## CdAl$_{4}$P$_{4}$S (space group R3m)
DD-r²SCANH with spin-orbit coupling results
excess of the least direct gap over the band gap by DD-r2SCANH: 0.84 eV

## CaY3Sc4Te8 (space group R-3m)
r2SCAN meta-GGA results
shear modulus: 29 GPa
Young's modulus: 76 GPa

## PbSnTeSe (space group R3m)
HSE06+D3 results
volume: 29.0 Å³ per atom

## Sc$_{17}$Ti$_{18}$N$_{36}$ (space group C2/m)
r2SCAN meta-GGA results
energy above competing phases: 14 meV/atom
cohesive energy: 6.61 eV/atom
states at Fermi level: 0.26 per eV per atom

## CuAmO$_{2}$ (space group P6$_{3}$/mmc)
r²SCAN+U results
bulk modulus: 113 GPa

## MgZnO2 (space group Pnma)
r²SCAN+rVV10 results
density: 5.32 g/cm³
cohesive energy: 4.55 eV/atom

## ZnSbAsO$_{4}$ (space group Pbam)
r²SCAN+rVV10 results
energy of formation: -1.49 eV per atom

## trigonal Ge$_{2}$Sb$_{2}$Te$_{5}$
r²SCAN+D4 results
net moment: 0.00 μB per atom

## Hg2GeSe4 (space group I-42m), carriers: holes
full matrix elements in PBEsol, on HSE06's bands results
hole mobility from full matrix elements: 100 cm²/(V s)

## Cu$_{2}$GeO$_{3}$ (space group Cm)
r2SCAN meta-GGA results
lattice thermal conductivity along a at 300 K by the Boltzmann equation in r2SCAN: 6.14 W/(m K)
lattice thermal conductivity along b at 300 K by the Boltzmann equation in r2SCAN: 5.91 W/(m K)
lattice thermal conductivity along c at 300 K by the Boltzmann equation in r2SCAN: 10.39 W/(m K)
free path beyond which half of the heat is carried at 300 K by the Boltzmann equation in r2SCAN: 63.3 nm
mean lattice thermal conductivity with one isotope of each element at 300 K by the Boltzmann equation in r2SCAN: 7.62 W/(m K)
share of the heat-carrying phonons' scattering that is by four-phonon collisions at 300 K by the Boltzmann equation in r2SCAN: 13.4 %

## CaMgAl$_{4}$C$_{4}$ (space group P-3m1), wavelength: 405, thickness: 400, diameter: 20, bias: 0.8, gap: HSE06, bands: semilocal, shift: 0.2
a photodiode's simulation (drift-diffusion from r²SCAN and HSE06, with an input set by hand) results
remark: with an input set by hand
photodiode bandwidth: 21.33 GHz
quantum efficiency at 405 nm: 60 %
bandwidth-efficiency product: 12.90 GHz
saturation current density: 7367.2 A/cm²

## Ba8Al16O31 (space group P1)
r2SCAN meta-GGA results
volume: 15.0 Å³ per atom